DFT results

Calculations on W(NtBu)2(NMe2)2 adsorbed on Mo(110), with half a layer of O in threefold hollows (2×1) (coverage 0.55 per nm², intact) with vdW-DF2 yield a shortest W(adsorbate)-O(surface) bond length of 2.31 angstrom. With r²SCAN+rVV10, we obtain for WCl5 adsorbed on Si(100)-(2×1) with one OH and one H per dimer, all OH on the same side of the row (adsorbed as the whole molecule, 0.85 per square nanometre) a shortest W(adsorbate)-O(surface) bond length of 2.12 angstrom, a shortest hydrogen bond donated by surface O-H groups, H···Cl distance of 2.33 angstrom and a maximum adsorption-induced W–Cl bond length change of 0.136 angstrom. With r²SCAN+rVV10, we obtain for WO2Cl2 bound to hydroxylated α-Al2O3(0001), areal density of bridging OH 15.3/nm² (adsorbed as the whole molecule, 0.73 per square nanometre) (remark: a bond of the surface opens) a shortest W(adsorbate)-O(surface) bond length of 2.11 angstrom, an O-H(surf)···O hydrogen bond length (shortest, H···O) of 1.74 angstrom, a maximum adsorption-induced W–Cl bond length change of 0.109 angstrom and a maximum adsorption-induced W–O bond length change of 0.030 angstrom.